DFT results

With WC, we obtain for HfZr2TiN4 [No. 10] a calculated band gap of 0.00 eV.